Within DFT-r2SCAN, oxygen vacancy in low-density amorphous InGaZnO4 (5.53 g/cm³) (168-atom cell, configuration 3, Fermi energy at the conduction band edge, ½O2 reference) (remark: a learned potential made the glass; not checked against measurements; corrected for the glass's own relaxation) is found to have a ΔEf(min) + ΔEm(long-range) for charge state +2 of 3.37 eV.
Within ωB97X-D3(BJ), gaseous ZrHCl3⁻ (doublet, anion of: trichlorohydridozirconium) is found to have a lowest Hirshfeld spin population among the chlorine atoms of 0.03 and a highest Hirshfeld atomic spin density on any Cl atom of 0.05.
A Hf atom (in C8H25HfN4; bonded to 4 N, and to 2 O of the surface) of reacted Hf(NMe2)4 (turned into C8H25HfN4 (with H from the slab, on Hf and O)) on non-crystalline HfO2 carrying 6.7 OH per nm² of surface (at a coverage of 0.84/nm²) was studied in r2SCAN on r2SCAN+rVV10 geometries (remark: one small patch, and a learned potential made the glass; other products may be lower), where its Bader atomic charge q(Hf) in the electronic ground state equals 2.51 e, its net Bader charge of the core-ionized hafnium atom, core-hole charge included equals 2.53 e and its Bader electrons gained by the adsorbate upon core-hole creation (overestimates the charge transfer) equals 0.23.
Within transition-state theory on rev-vdW-DF2//r2SCAN+rVV10, the etch step *WO2 + *Cl → WO2Cl(g) (the W is an adatom, and takes Cl from the terrace) on W(110) with 0.9×10¹⁴ Cl/cm² on its terrace (periodic surface cell, 1.13 nm² in area) (remark: not checked against measurements; a higher saddle may lie on the way; the products lie above the transition state) is found to have a log10 of the rate constant of the barrier-crossing step at 25 °C, with k in s⁻¹ of -3.0, a log10 of the rate constant of the barrier-crossing step at 250 °C, with k in s⁻¹ of 3.8 and a log10 of the rate constant of the barrier-crossing step at 600 °C, with k in s⁻¹ of 7.5.
The etch step (*O)3Si(CH3) + HF(g) → (*O)2SiF(CH3) + *OH (HF breaking the Si-O back bond) on hydroxylated (101) face of α-cristobalite (SiO2) bearing 4.9 Q³ silanols per nm² (simulation box with 1.63 nm² in-plane area) was studied in rev-vdW-DF2//r2SCAN+rVV10 (remark: r2SCAN+rVV10 missed its lab check on barriers), where its Ea (from the adsorbed state) equals 1.50 eV, its transition-state energy relative to the separated reactants equals 0.92 eV and its activation energy of the reverse reaction equals 0.34 eV.
Within B3LYP-D4/C-PCM with no outer waters, [Hf(C2H5O7P2)(OH)(H2O)3](aq) (pentagonal bipyramidal, singlet, ligand bound by 3 phosphoryl O, protonated at alcohol O and phosphoryl O; ligand, in any protonation state: 1-hydroxyethane-1,1-diphosphonate) is found to have a d(O–H) of the most positively charged hydrogen of 0.972 Å, a ZPE correction of 484.6 kJ/mol and a CN(Hf) of 7.
Within r2SCAN+rVV10, t-phase (P42/nmc) Hf0.5Zr0.5O2 with Al dopants on 6.25% of cation sites and both compensating (1.56%) and uncompensated (1.56%) vacancies on the O sublattice (fully relaxed Hf15Zr15Al2O62 supercell, one special quasi-random structure) (remark: the cell is held, and may deform if free) is found to have a Born effective charge Z* of Al (average) of 3.14 e, a Born effective charge Z* of Hf (average) of 5.27 e, a Born effective charge Z* of Zr (average) of 5.20 e and a Born effective charge Z* of O (average) of -2.63 e.
Within HSE06 on r2SCAN+rVV10 geometries, Al/Ta-substituted BaTiO3 in the perovskite structure (1 Ti-site Al and 1 Ti-site Ta per 8 f.u.) (lowest in energy of the arrangements tried, relaxed to σij = 0, Cm space group) (remark: not checked against measurements) is found to have a calculated band-gap energy of 3.5 eV.
Within rev-vdW-DF2, a 3-atom Ru cluster on bare β-Si3N4(0001) (lowest-lying isomer found, unreacted with the support) (remark: the same calculation in r2SCAN+rVV10 missed its lab check; the surface is metastable, as it has a lower form) is found to have a per-atom dissociation energy of the supported cluster into isolated adatoms of 0.49 eV, an E_detach (one atom to an isolated adatom) of 0.88 eV, a formation energy per atom relative to the bulk metal of 1.10 eV and a cohesive energy per atom of the adsorbed cluster, including its bonding to the surface, vs. free atoms (positive = bound) of 6.06 eV.
Within rev-vdW-DF2, the elementary step N2O* + * → NO* + N* on Ru(0001) (remark: this method missed its lab check) is found to have an activation energy from the adsorbed reactant of 0.07 eV and a saddle-point energy with respect to the gaseous reactant of -1.18 eV.
Within LDA on r2SCAN+rVV10 geometries, a freestanding 6-cation-layer (100) slab cleaved from bulk C2/m β-Ga2O3 (planes indexed in a 12.2 × 3.0 × 5.8 Å lattice, (2×1) surface mesh, loading of 4 HF/35 Å² on each face) (remark: not checked against measurements; some molecules are loosely bound and turn easily; sensitive to the arrangement of H) is found to have a size of the vacuum-level shift from one face to the other of 0.00 eV.
An O atom (bonded to H and C; donating an H bond to O) of gaseous 2,2,6,6-tetramethyl-3,5-heptanedione (enol) (Hthd) (molecule in vacuo) was studied in RPBE ΔSCF on r2SCAN+rVV10 geometries, where its O 1s BE (vs. E_vac, one-point calibration to experiment) equals 538.17 eV and its O 1s BE shift from O with 2 bonded H neighbors in H2O vapor equals -1.73 eV.
Within rev-vdW-DF2//r2SCAN+rVV10, H2 adsorbed on a full inhibitor layer of HCOOH (bound by HCOOH + OH* → CHO2* + H2O; 4.5 per nm²) on non-crystalline Al2O3 with 7.2 surface OH groups per square nanometer (1.11 nm² of surface per supercell) (remark: r2SCAN+rVV10 missed its lab check on layers' densities and losses; one patch of a glass that a learned potential made; the slab has a lower form) is found to have a molecular ΔE_ads (negative for binding) of -0.09 eV.
Within DFT-HSE06, the Sn–N complex (Sn_Si–N_i) in diamond cubic elemental silicon (lowest-energy configuration for each charge state) (remark: a charge isn't stable at this strain) is found to have a (0/-1) transition level above the valence band maximum under +2% biaxial (001) in-plane strain, for the lowest-energy orientation of 0.900 eV.
missing O atom with H added, near the boundary of amorphous Al2O3 on amorphous SiO2 (d_int = 1.2 Å (in a-Al2O3, from interface #1)) was studied in TASK (remark: one site in one model; a metastable level in HSE06; the passivant doesn't stay bonded at the defect; includes a wider rearrangement of the stack; its depth differs with its charge; the same calculation in HSE06 missed its lab check), where its (+3/+2) charge transition level above the a-Al2O3 VBM equals 4.42 eV.
hexagonal Be5 Hf1 (P6/mmm) (at the r2SCAN equilibrium geometry) was studied in DFT-HSE06, where its average Fermi velocity equals 6.15 ×10⁵ m/s.
MoCl5 adsorbed on a full inhibitor layer of acetic acid (bound by AcOH + OH* → C2H3O2* + H2O; 5.6 per nm²) on OH-covered Cu2O(100) (5.6 bridging OH per nm²), a model for native Cu oxide (1.43 nm² of surface per supercell) was studied in rev-vdW-DF2//r2SCAN+rVV10 (remark: not checked against measurements; its electronic state is in doubt), where its molecular ΔE_ads (negative for binding) equals -0.60 eV.
An In atom (bonded to 5 O; 3.41 Å from the defect) at interstitial H (charge +1; as a hydroxyl; nearest metals Ga at 2.4 Å, Zn at 2.8 Å, In at 2.8 Å, In at 3.4 Å and In at 3.5 Å) in amorphous In-Ga-Zn-O (In:Ga:Zn = 2:3:1) was studied in DFT-r2SCAN (remark: such values missed their lab check, which had only other elements; a learned potential made the glass), where its indium-115 quadrupolar coupling C_Q equals -293 MHz and its asymmetry ηQ of the quadrupole coupling tensor equals 0.58.
Co(CH2CHCH2)(CO)2 on Co/Si-terminated CoSi(100) with 3.8 preadsorbed CO per nm² (slab area 1.56 × 10⁻¹⁴ cm² per cell) was studied in rev-vdW-DF2 (remark: an adsorbed state may be short-lived), where its Bader charge on the adsorbate (net) equals -0.70 e, its work-function difference between the surface with and without the adsorbate equals -0.02 eV and its ω_max of the adsorbate (harmonic) equals 3079 1/cm.
Within DFT-PBEsol, the Σ67 (337)[1-10] symmetric tilt grain boundary in rock-salt ZrN (remark: not checked against measurements; a lower structure may exist; may depend on the cell's size) is found to have an EGB of 2.616 J/m2.
Within DFT-r2SCAN, a Ga atom (bonded to 4 O; 3.37 Å from the defect) at interstitial H (charge -1; as a hydroxyl; nearest metals Zn at 2.2 Å, Zn at 2.4 Å, Zn at 2.4 Å, Ga at 2.6 Å and In at 2.9 Å) in amorphous In-Ga-Zn-O (In:Ga:Zn = 1:1:4) (remark: not checked against measurements; a learned potential made the glass; it may ionize in a larger cell; metals trap two of the electrons, and in HSE06 such forms are almost never as stable as charge +1; without the cell's charged background, about 0.2 eV higher per unit of positive charge; with the core hole its sign may differ) is found to have an initial-state Ga 1s binding energy relative to the average for gallium in the defect-free film of -0.97 eV and an initial-state contribution to the Ga 1s binding energy shift, referenced to the same atom with no defect present of -0.42 eV.
Within HSE06 on r2SCAN geometries, an In atom (bonded to 5 O; to 4 O without the defect; 2.70 Å from the defect) at interstitial H (charge +1; as a hydroxyl; nearest metals Zn at 2.3 Å, Zn at 2.5 Å, In at 2.7 Å, Zn at 2.7 Å and In at 2.9 Å) in amorphous oxide of In and Zn in the atomic ratio 1:1 (remark: such values missed their lab check, which had only other elements; a learned potential made the glass; includes a lasting rearrangement of the glass; the sign means little, as η is near 1) is found to have an indium-115 quadrupolar coupling C_Q of -135 MHz.
An O substitutional on As (O_As) in zinc blende aluminium arsenide (lowest-energy configuration for each charge state) was studied in DFT-HSE06 (remark: not checked against measurements), where its V_rel (q = 0) equals -22.3 Å³, its strain derivative of the formation energy in charge state 0 under tensile biaxial strain in the (001) plane equals 111 meV/%, its strain derivative of the defect formation energy for uniaxial stress along [110] (tensile strain positive), charge state 0, minimum over defect orientations equals 9 meV/% and its maximum ∂E_form/∂ε over orientations, uniaxial tension along [110] with lateral relaxation, charge state 0 equals 99 meV/%.
gaseous MoOF4 (10 Pa mixed with 100 Pa of N2) was studied in unimolecular rate theory on ωB97M-V//PBE0-D3(BJ) (remark: this method missed its lab check on main-group rates), where its log10(k_max / s⁻¹) for total one-step unimolecular decomposition at 100 °C, with k_max an upper bound equals -39.3, its log10(k_max / s⁻¹) for total one-step unimolecular decomposition at 200 °C, with k_max an upper bound equals -27.2, its log10(k_max / s⁻¹) for total one-step unimolecular decomposition at 300 °C, with k_max an upper bound equals -19.4 and its log10(k_max / s⁻¹) for total one-step unimolecular decomposition at 400 °C, with k_max an upper bound equals -14.2.